compound; functional; remark; ΔE‡ for passage through the sheet from the most stable site [eV]
single Mo atom on freestanding pristine monolayer 1T-PtSe₂; HSE06+rVV10 on r2SCAN+rVV10 geometries; not checked against measurements; 2.07
one Ir atom on free-standing monolayer 1H-MoSe2 with O in place of one Se of the upper face; RPBE on r2SCAN+rVV10 geometries; not checked against measurements; 1.65
one Mo atom on free-standing graphene with a divacancy whose 4 rim atoms are each terminated by one H; rev-vdW-DF2 on r2SCAN+rVV10 geometries; "not checked against measurements; a lower state that displaces an atom of the sheet isn't counted"; 3.96
one Ta atom on suspended single-layer 1H-NbS₂ with two vertically aligned S vacancies, one per face; r2SCAN+rVV10 on rev-vdW-DF2 geometries; "not checked against measurements; noisy, as this method makes the sheet falsely magnetic"; 1.83
Ga adatom on free-standing graphene with a divacancy; r2SCAN+rVV10; "not checked against measurements; leaving the opening costs more"; 3.00
single platinum atom on free-standing graphene with a divacancy whose 4 rim atoms alternate N, O, N, ...; RPBE on r2SCAN+rVV10 geometries; "not checked against measurements; leaving the opening costs more"; 0.56
Mo adatom on free-standing 1L 1H-WSe₂ with a V_W + 3V_Se defect complex of adjacent sites, cut from the upper face; rev-vdW-DF2 on r2SCAN+rVV10 geometries; "not checked against measurements; leaving the opening costs more"; 1.37
isolated Cr atom on free-standing monolayer 1H-MoS₂ containing a tilt grain boundary of misorientation angle 21.8° made of 5- and 7-membered rings with S-S homoelemental bonds; HSE06+rVV10 on r2SCAN+rVV10 geometries; "not checked against measurements; assumes that the spin changes freely; leaving the opening costs more"; 1.42
one Ni atom on free-standing monolayer 1T-TiS2 with two S vacancies, one in each face and as close as they can be; r2SCAN+rVV10; "not checked against measurements; the empty opening is metastable"; 1.75
free-standing defect-free H-phase MoS₂ monolayer with one Ir adatom, at 4% biaxial tensile strain; r2SCAN+rVV10; not checked against measurements; 1.35
isolated Zr atom on free-standing monolayer 1H-MoS₂ containing a tilt grain boundary of misorientation angle 21.8° made of 5- and 7-membered rings with S-S homoelemental bonds; HSE06+rVV10 on r2SCAN+rVV10 geometries; "not checked against measurements; leaving the opening costs more"; 2.01
isolated W atom on free-standing monolayer 1H-MoS₂ containing a tilt grain boundary of misorientation angle 21.8° made of 5- and 7-membered rings with Mo-Mo homoelemental bonds; RPBE on r2SCAN+rVV10 geometries; "not checked against measurements; leaving the opening costs more"; 0.51
single Ni adatom on a free-standing pristine InSe monolayer; HSE06+rVV10 on r2SCAN+rVV10 geometries; not checked against measurements; 1.37
single Fe atom on freestanding pristine monolayer 1T-PtSe₂; rev-vdW-DF2 on r2SCAN+rVV10 geometries; "not checked against measurements; may not be converged"; 0.88
single W adatom on a free-standing pristine GaSe monolayer; HSE06+rVV10 on r2SCAN+rVV10 geometries; "not checked against measurements; the top is a crossing of two electronic states"; 3.68
Cr adatom on free-standing 1L 1H-MoTe₂ with one top-face Te atom exchanged for O; r2SCAN+rVV10; "not checked against measurements; assumes that the spin changes freely"; 1.60
single Ti atom on freestanding pristine monolayer 1T-PtS₂; RPBE on r2SCAN+rVV10 geometries; "not checked against measurements; may not be converged"; 2.48
one W atom on a substrate-free 1T-PtS₂ single layer with an isolated S vacancy in the upper atomic plane of S; rev-vdW-DF2 on r2SCAN+rVV10 geometries; "not checked against measurements; assumes that the spin changes freely; a lower state that displaces an atom of the sheet isn't counted"; 3.70
single Co atom on S-deficient freestanding monolayer GaS, one S atom removed from the top surface; HSE06+rVV10 on r2SCAN+rVV10 geometries; "not checked against measurements; leaving the opening costs more"; 2.97
one Rh atom on free-standing monolayer GaSe with one Se vacancy in the upper face; HSE06+rVV10 on r2SCAN+rVV10 geometries; "not checked against measurements; leaving the opening costs more"; 3.88
one W atom on a defect-free, freestanding hexagonal SiO₂ bilayer; HSE06+rVV10 on r2SCAN+rVV10 geometries; "not checked against measurements; the top is a crossing of two electronic states; a lower site may be missing; assumes that the spin changes freely"; 1.90
single Nb atom on freestanding pristine monolayer 1H-MoSe₂; rev-vdW-DF2 on r2SCAN+rVV10 geometries; "not checked against measurements; assumes that the spin changes freely; a lower state that displaces an atom of the sheet isn't counted"; 1.68
single Hf atom on Se-deficient freestanding monolayer InSe, one Se atom removed from the top surface; r2SCAN+rVV10; "not checked against measurements; may not be converged; the atom pulls one of the sheet's from its place; the highest hop lies on one face, not in the crossing; a lower state that displaces an atom of the sheet isn't counted"; 1.55
Ru adatom on free-standing 1L 1H-MoTe₂ with one top-face Te atom exchanged for O; HSE06+rVV10 on r2SCAN+rVV10 geometries; "not checked against measurements; assumes that the spin changes freely"; 2.02